rev-vdW-DF2//r2SCAN+rVV10 run on amorphous SiO2 with 4.1 OH per nm², reaction [C4H9O3P]H* + RuCp2 → [C4H9O3P]Ru(C5H5)* + CpH (RuCp2 = bis(cyclopentadienyl)ruthenium) at a full inhibitor layer of butylphosphonic acid (bound by BuPO3H2 + OH* → PC4H10O3* + H2O; 3.4 per nm²), less one molecule per cell,, 1.45 nm² cell (remark: not checked against measurements; one patch of a glass that a learned potential made; the slab has a lower form) finished: ΔE_TS (vs. separated reactants) = 1.34 eV, activation barrier from the adsorbed state = 2.21 eV, reaction energy from the separated reactants to the adsorbed products = 0.15 eV, reaction energy from the separated reactants to the separated products = 1.73 eV